Si: silicon with 2 C and 1 F added, structure cf98ac by PBEsol → energy referenced to the starting point -0.15 eV